First-principles data

An O atom (bonded to 1 Ga and 2 Zn; 2.89 Å from the defect) at an O vacancy holding one H (charge -1; as H on metal; the missing O was bonded to 2 In and 1 Ga; nearest metals Ga at 1.7 Å, In at 1.9 Å, Ga at 3.3 Å, Zn at 3.6 Å and In at 3.7 Å) in a-InGaZnO$_4$ (low density, 4.75 g/cc) was studied in r²SCAN (remark: such values missed their lab check; a learned potential made the glass; it may ionize in a larger cell; metals trap two of the electrons, and in HSE06 such forms are almost never as stable as charge +1), where its quadrupole coupling C_Q of ¹⁷O equals 4.96 MHz and its field-gradient asymmetry η equals 0.42.